intermetallic V5Ru6Zn(010) surface [Cmmm, #65], 6.3 Å film; SG4 (remark: doubtful: it includes the strain energy of another functional's geometry); surface energy σ: 3.14 J m⁻²
Ag2AlGaTe4 [I-4]; PBEsol; calculated E_gap: 0.65 eV
AlB3N3As [Pm], neutral N vacancy (site 1 of 3), 32-atom cell, from the pure elements; r2SCAN+rVV10; E_form: 3.16 eV
intermetallic Fe10GaAl5 [C2, #5], neutral Fe_{Al} (next to 10 Fe), 32-atom cell, from the pure elements; BEEF-vdW (remark: doubtful: it includes the strain energy of another functional's geometry); E_form: 1.12 eV